Calculated properties

PtCu2Al (No. 166) / DFT-PBE (remark: doubtful: it includes the strain energy of another functional's geometry) / E_form -0.15 eV atom⁻¹